Computed values

Compound, Case, Functional, Remark, Result
"SiO2 (amorphous, ordinary density, from bond switching)", one CO molecule, r²SCAN+rVV10, not checked against measurements; the glass is a bond-switching model, "barrier to permeation (highest point of the easiest path through the glass, relative to the free gas, median over 5 cells) 0.62 eV; barrier to permeation with zero-point energy (highest point of the easiest path through the glass, relative to the free gas, median over 5 cells) 0.68 eV; barrier to diffusion (highest point of the easiest path through the glass, relative to the lowest site, median over 5 cells) 0.95 eV; barrier to diffusion with zero-point energy (highest point of the easiest path through the glass, relative to the lowest site, median over 5 cells) 0.97 eV"
underdense amorphous InGaZnO4 of density 4.75 g/cm³, "In atom (bonded to 5 O at 2.08 to 2.18 Å), quenched structure 5, no defects", LAK on r²SCAN geometries, "such values missed their lab check, which had only other elements; a learned potential made the glass", quadrupole coupling C_Q of ¹¹⁵In -207 MHz